Calculated properties

the gas-phase dissociative electron attachment e⁻ + AlCl(PH3) → AlCl⁻ + PH3; B2GP-PLYP-D3(BJ)//ωB97X-D3(BJ) (remark: not checked against measurements); thermochemical threshold energy at 0 K 0.03 eV
gas-phase dissociative electron attachment e⁻ + Hdmpd → CH3CCHC(CH2)CH3 + CH3⁻, parent molecule: 2,4-dimethyl-1,3-pentadiene; r²SCAN-D4//ωB97X-D3(BJ) (remark: not checked against measurements); thermochemical threshold energy at 0 K 3.78 eV
dissociative ionization of gaseous TaH2F2 into TaHF2 + H⁺ + 2 e⁻ by electron impact; r²SCAN-D4//ωB97X-D3(BJ) (remark: not checked against measurements; a ground state's spin is unsure); thermochemical threshold energy at 0 K 16.60 eV
gas-phase dissociative ionization e⁻ + OMCTS → C8H23O4Si4⁺ (SMILES [CH2][Si]1(C)O[Si](C)(C)O[Si](C)(C)O[Si](C)(C)O1) (rearranged) + H + 2 e⁻, parent molecule: octamethylcyclotetrasiloxane; r²SCAN-D4//ωB97X-D3(BJ) (remark: not checked against measurements); thermochemical threshold energy at 0 K 9.58 eV
dissociative electron ionisation of an isolated TaH2F molecule into TaH2⁺, atomic fluorine and 2 outgoing electrons; r²SCAN-D4//ωB97X-D3(BJ) (remark: not checked against measurements); thermochemical threshold energy at 0 K 14.36 eV
the gas-phase ion-pair formation e⁻ + CF2Cl2 → CFCl2⁺ + F⁻ + e⁻; CCSD(T)//ωB97X-D3(BJ) (remark: not checked against measurements); thermochemical threshold energy at 0 K 9.76 eV
dissociative electron ionisation of an isolated BFI2 molecule into BFI⁺, atomic iodine and 2 outgoing electrons; r²SCAN-D4//ωB97X-D3(BJ) (remark: not checked against measurements); thermochemical threshold energy at 0 K 10.86 eV
gas-phase dissociative electron attachment e⁻ + GaMeF2 → GaMeF + F⁻; CCSD(T)//ωB97X-D3(BJ) (remark: not checked against measurements); thermochemical threshold energy at 0 K 2.24 eV